Simulation summary

formula & symmetry & theory & result \\
\hline
NpSe$_{2}$Br$_{2}$ & #12 & r2SCAN+rVV10 & occupied Br 4p band center relative to the valence band maximum -2.52 eV \\
CaCo$_{3}$Ga$_{2}$ & #191 & r²SCAN & reflectance dip wavelength 410 nm; reflectivity at the bottom of the spectral dip 45 % \\
YMgInAl & Pmmm & r²SCAN & density of states at the Fermi energy 0.29 per eV per atom \\
Sr$_{6}$In$_{2}$NF & #225 & r2SCAN+rVV10 & heat of formation -1.15 eV atom⁻¹ \\
Ti$_{5}$Ni$_{6}$Zn & #71 & r²SCAN & Ti 3d contribution to N(E$_{F}$) in states per eV per Ti atom 1.13; Ni 3d contribution to N(E$_{F}$) in states per eV per Ni atom 0.51; Zn 3d contribution to N(E$_{F}$) in states per eV per Zn atom 0.012 \\
ZrNiC & #189 & r²SCAN & Ni quadrupolar coupling constant C$_{Q}$ (absolute value) 8.80 MHz; highest pure quadrupole resonance frequency of nickel 5.00 MHz \\
Ca$_{4}$BiAsN & #63 & r2SCAN+rVV10 & σ$_{abs}$/V for a small spherical nanoparticle in water at λ = 400–700 nm 1.7 μm²/μm³; σ$_{abs}$/V for a small spherical nanoparticle in water at λ = 700–1350 nm 19 μm²/μm³ \\
SrYCu2O5 & P4/mmm & r2SCAN shifted to the HSE06 gap & refractive index at 589 nm (E ⊥ c) 4.36; c-axis refractive index at 589 nm 6.20 \\